First-principles data

## Hf2TiNi4Ge4 in Immm
r²SCAN+rVV10 results
density of states within about 0.4 eV of the Fermi level: 0.402 states/eV per atom

## In2BiSbTe4 in P2/m, neutral Bi vacancy, 32-atom cell
HSE06 results
computed gap between filled and empty levels: 0.000 eV

## Ti2SnN in P63/mmc, (11-20)-oriented surface, film 7.8 angstroms in thickness
r2SCAN results
mean distance to the nearest neighbour: 2.233 Å
distance between the film's outermost nuclei: 6.709 Å
shortest distance between two atoms: 1.970 Å

## Cu4Zn8Sn in C2/m, Al substituting for Zn (14-fold site), 1 in 16
r2SCAN results
substitution energy: -0.1 eV

## B2 ScIr in Pm-3m, (110) surface, 11.3 Å film
r²SCAN+rVV10 results
work function: 4.3 eV

## HfFePtAl in F-43m, Zn substituting for Al, 1 in 8
vdW-DF2 results
density of states within about 0.4 eV of the Fermi level: 0.472 states/eV per atom
spin polarisation near the Fermi level: 56.51 %
net spin moment of the cell: 6.995 μB
largest spin moment on one atom: 0.988 μB

## MgCdZnSe3 in Imm2, (010)-oriented surface, film 8.3 angstroms in thickness
HSE06 results
mean distance to the nearest neighbour: 2.494 Å
distance between the film's outermost nuclei: 6.750 Å
shortest distance between two atoms: 2.416 Å

## WCl4 in C2/m, Br_Cl (site 1 of 3), 1 out of 24
HSE06 results
remark: doubtful: it includes the strain energy of another functional's geometry
substitution energy: 0.4 eV

## Ca3Cu7Zn2 in C2/m, neutral V_Cu (6-fold site), 36-atom supercell, referenced to the pure elements
r2SCAN results
formation energy: 1.1 eV

## Pd5Ag2Te in I4mm, neutral V_Te, 32 atoms/cell
r2SCAN results
density of states within about 0.4 eV of the Fermi level: 0.504 states/eV per atom

## RaPtBr6 in R-3m
PET-MAD-S 1.6 (machine-learned potential) results
formation energy: -1.3 eV per atom

## SrCu2Al3 in Cmcm
r2SCAN results
density of states within about 0.4 eV of the Fermi level: 0.214 states/eV per atom

## HfZrSnSe6 in R3, two-dimensional crystal, number of layers: 1
HSE06+D3 results
electron affinity: 5.6 eV

## Sc2S2Te in Immm, (010)-oriented surface, film 7.6 angstroms in thickness
HISS results
electron affinity: 3.7 eV

## α-AgGaO2, Ru_Ga, 1 out of 7
HSE06 results
computed gap between filled and empty levels: 1.469 eV
net spin moment of the cell: 1 μB
largest spin moment on one atom: 0.887 μB

## beta1-K₂ThF₆, K-site Rb, sublattice concentration 1/12
B3LYP results
computed widest gap near the Fermi level: 9.094 eV
computed gap between filled and empty levels: 9.094 eV